Calculated properties

Compound  Method  Result
Ti$_2$GaC(0001) on top of indium fluoride (0001)  r2SCAN+rVV10  shortest distance across 2.10 Å; interface dipole -1.02 eV
F-43m CdS(100) on Fd-3m Si(100)  r2SCAN+rVV10  shortest distance across 2.15 Å; interface dipole 1.30 eV
magnesium fluoride (100) on top of beryllium fluoride (10$\bar{1}$0)  r2SCAN+rVV10  shortest distance across 1.58 Å
aluminum(110) on top of Sr$_3$Sn$_2$O$_7$(100), fit 2  r2SCAN+rVV10  shortest distance across 1.77 Å; interface dipole 3.14 eV
antimony(0001) on top of magnesium iodide (0001), fit 2  r2SCAN+rVV10  shortest distance across 3.89 Å; interface dipole 0.209 eV
Pm-3m LaB6(111) on P3121 Se(10-10)  r2SCAN+rVV10  shortest distance across 2.06 Å; interface dipole -1.25 eV
platinum diselenide (0001) on top of scandium oxide (110)  r2SCAN+rVV10  shortest distance across 2.84 Å; interface dipole 0.387 eV
Pm-3m ZrRu(100) on Fm-3m BaS(100)  r2SCAN+rVV10  shortest distance across 2.57 Å; interface dipole 1.82 eV